Calculations on bis(ethylcyclopentadienyl)ruthenium adsorbed on a full inhibitor layer of p-toluidine (bound by toluidine → C7H8N* + ½ H2; 1.9 per nm²) on Ru(0001) (clean surface) (1.57 nm² cell) with transition-state theory on optB88-vdW//r2SCAN+rVV10 (remark: not checked against measurements; with estimated vibrations) yield an Ea(molecular desorption, 250 °C) in the Arrhenius rate law of 0.91 eV, a log10 of the rate coefficient for molecular desorption in s⁻¹ at 150 °C of 7.4, a log10 of the rate coefficient for molecular desorption in s⁻¹ at 250 °C of 9.5 and a log10 of the rate coefficient for molecular desorption in s⁻¹ at 350 °C of 10.9.
Calculations on bis(tert-butylimido)bis(dimethylamido)molybdenum adsorbed on TiN(111) + 1 ML O (next-layer N sites) + 1/3 ML H (on O) (1.62 nm² cell) with transition-state theory on rev-vdW-DF2//r2SCAN+rVV10 (remark: not checked against measurements) yield an Ea(molecular desorption, 250 °C) in the Arrhenius rate law of 1.14 eV, a log10 of the rate coefficient for molecular desorption in s⁻¹ at 150 °C of 6.8, a log10 of the rate coefficient for molecular desorption in s⁻¹ at 250 °C of 9.5, a log10 of the rate coefficient for molecular desorption in s⁻¹ at 350 °C of 11.2 and a log10 of the rate coefficient for molecular desorption in s⁻¹ at 450 °C of 12.4.
Calculations on methoxo(methyl)bis(methylcyclopentadienyl)hafnium adsorbed on a full inhibitor layer of ethanol (bound by EtOH + OH* → C2H5O* + H2O; 5.9 per nm²) on amorphous HfO2 with 6.7 OH per nm² (1.19 nm² cell) with transition-state theory on ωB97M-V//r2SCAN+rVV10 (remark: not checked against measurements; one patch of a glass that a learned potential made; with estimated vibrations) yield an Ea(molecular desorption, 250 °C) in the Arrhenius rate law of 0.91 eV, a log10 of the rate coefficient for molecular desorption in s⁻¹ at 150 °C of 7.9, a log10 of the rate coefficient for molecular desorption in s⁻¹ at 250 °C of 10.0 and a log10 of the rate coefficient for molecular desorption in s⁻¹ at 350 °C of 11.4.
With transition-state theory on r2SCAN+rVV10, we obtain for tris(tert-butoxy)(hydroxy)silane adsorbed on a full inhibitor layer of aniline (bound by aniline → C6H6N* + ½ H2; 2.6 per nm²), less one molecule per cell, on Mo(110) (clean surface) (1.54 nm² cell) (remark: not checked against measurements; with estimated vibrations) an Ea(molecular desorption, 250 °C) in the Arrhenius rate law of 1.34 eV, a log10 of the pre-exponential factor for molecular desorption in s⁻¹ at 250 °C of 19.7, a log10 of the rate coefficient for molecular desorption in s⁻¹ at 150 °C of 3.7, a log10 of the rate coefficient for molecular desorption in s⁻¹ at 250 °C of 6.7 and a log10 of the rate coefficient for molecular desorption in s⁻¹ at 350 °C of 8.8.
Calculations on tetrakis(dimethylamido)hafnium adsorbed on a full inhibitor layer of (dimethylamino)dimethyl(octyl)silane (bound by SiMe2(nOct)(NMe2) + H* → SiC10H23* + C2H7N; 2.8 per nm²) on amorphous SiO2 with 4.1 OH per nm² (1.45 nm² cell) with transition-state theory on optB88-vdW//r2SCAN+rVV10 (remark: not checked against measurements; one patch of a glass that a learned potential made; the slab has a lower form; with estimated vibrations) yield an Ea(molecular desorption, 250 °C) in the Arrhenius rate law of 1.20 eV, a log10 of the rate coefficient for molecular desorption in s⁻¹ at 150 °C of 4.7, a log10 of the rate coefficient for molecular desorption in s⁻¹ at 250 °C of 7.5 and a log10 of the rate coefficient for molecular desorption in s⁻¹ at 350 °C of 9.3.
Calculations on HfCl4 adsorbed on a full inhibitor layer of butylphosphonic acid (bound by BuPO3H2 + OH* → PC4H10O3* + H2O; 1.4 per nm²) on amorphous WO3 with 4.1 OH per nm² (a model of tungsten's native oxide) (1.46 nm² cell) with transition-state theory on r2SCAN+rVV10 (remark: not checked against measurements; one patch of a glass that a learned potential made; the adsorbed precursor has a lower state, perhaps behind a barrier; with estimated vibrations) yield an Ea(molecular desorption, 250 °C) in the Arrhenius rate law of 1.15 eV, a log10 of the pre-exponential factor for molecular desorption in s⁻¹ at 250 °C of 17.4, a log10 of the rate coefficient for molecular desorption in s⁻¹ at 150 °C of 3.8, a log10 of the rate coefficient for molecular desorption in s⁻¹ at 250 °C of 6.4 and a log10 of the rate coefficient for molecular desorption in s⁻¹ at 350 °C of 8.2.
Calculations on tetrakis(dimethylamido)hafnium adsorbed on a full inhibitor layer of 1-hexene (bound by BuCHCH2 → C6H11* + ½ H2; 3.4 per nm²), less one molecule per cell, on W(110) (clean surface) (1.48 nm² cell) with transition-state theory on r2SCAN+rVV10 (remark: not checked against measurements; with estimated vibrations) yield an Ea(molecular desorption, 250 °C) in the Arrhenius rate law of 0.83 eV, a log10 of the pre-exponential factor for molecular desorption in s⁻¹ at 250 °C of 19.1, a log10 of the rate coefficient for molecular desorption in s⁻¹ at 150 °C of 9.2, a log10 of the rate coefficient for molecular desorption in s⁻¹ at 250 °C of 11.1 and a log10 of the rate coefficient for molecular desorption in s⁻¹ at 350 °C of 12.4.
With transition-state theory on rev-vdW-DF2//r2SCAN+rVV10, we obtain for bis(acetylacetonato)dicarbonylruthenium adsorbed on amorphous Si3N4 with 4.3 NH2 and 4.3 NH per nm² (2.33 nm² cell) (remark: not checked against measurements; one patch of a glass that a learned potential made; the slab has a lower form) an Ea(molecular desorption, 250 °C) in the Arrhenius rate law of 0.76 eV, a log10 of the rate coefficient for molecular desorption in s⁻¹ at 150 °C of 10.5 and a log10 of the rate coefficient for molecular desorption in s⁻¹ at 250 °C of 12.3.
With transition-state theory on HSE06-D3(BJ)//r2SCAN+rVV10, we obtain for MoCl5 adsorbed on a full inhibitor layer of pyridine (bound by pyridine → C5H4N* + H*; 2.0 per nm²) on amorphous MoO3 with 4.1 OH per nm² (a model of molybdenum's native oxide) (1.46 nm² cell) (remark: not checked against measurements; its electronic state is in doubt; one patch of a glass that a learned potential made; with estimated vibrations) an Ea(molecular desorption, 400 °C) in the Arrhenius rate law of 1.68 eV, a log10 of the rate coefficient for molecular desorption in s⁻¹ at 250 °C of 0.7, a log10 of the rate coefficient for molecular desorption in s⁻¹ at 400 °C of 4.3 and a log10 of the rate coefficient for molecular desorption in s⁻¹ at 550 °C of 6.6.
With transition-state theory on optB88-vdW//r2SCAN+rVV10, we obtain for pyridine adsorbed on bare cubic TaN(100), distorted (1.54 nm² cell) (remark: not checked against measurements; a structure isn't fully relaxed; its electronic state is in doubt; the ideal slab's distortion is peculiar to this cell) an Ea(molecular desorption, 250 °C) in the Arrhenius rate law of 2.23 eV, a log10 of the rate coefficient for molecular desorption in s⁻¹ at 150 °C of -8.0, a log10 of the rate coefficient for molecular desorption in s⁻¹ at 250 °C of -2.9, a log10 of the rate coefficient for molecular desorption in s⁻¹ at 350 °C of 0.5 and a log10 of the rate coefficient for molecular desorption in s⁻¹ at 450 °C of 3.0.
Calculations on H2O adsorbed on a full inhibitor layer of acetylacetone (enol) (bound by Hacac + OH* → C5H7O2* + H2O; 2.5 per nm²) on disordered RuO2 layer on Ru(0001), with 3.8 OH per nm² (a model of ruthenium's native oxide) (1.57 nm² cell) with transition-state theory on rev-vdW-DF2//r2SCAN+rVV10 (remark: r2SCAN+rVV10 missed its lab check on layers' densities and losses; its electronic state is in doubt; one patch of a glass that a learned potential made) yield an Ea(molecular desorption, 250 °C) in the Arrhenius rate law of 0.91 eV, a log10 of the rate coefficient for molecular desorption in s⁻¹ at 150 °C of 6.2, a log10 of the rate coefficient for molecular desorption in s⁻¹ at 250 °C of 8.3, a log10 of the rate coefficient for molecular desorption in s⁻¹ at 350 °C of 9.7 and a log10 of the rate coefficient for molecular desorption in s⁻¹ at 450 °C of 10.7.
Calculations on H2 adsorbed on Si(100)-(2×1), with one H on each dimer atom, carrying the product of Si-H* + Ru(cymene)(chd) → Si-Ru(cymene)(chd·H)* (1.18 nm² cell) with transition-state theory on HSE06-D3(BJ)//r2SCAN+rVV10 (remark: not checked against measurements; the precursor's own reaction is doubtful) yield an Ea(molecular desorption, 250 °C) in the Arrhenius rate law of 0.00 eV, a log10 of the rate coefficient for molecular desorption in s⁻¹ at 150 °C of 11.9, a log10 of the rate coefficient for molecular desorption in s⁻¹ at 250 °C of 11.9, a log10 of the rate coefficient for molecular desorption in s⁻¹ at 350 °C of 11.9 and a log10 of the rate coefficient for molecular desorption in s⁻¹ at 450 °C of 11.9.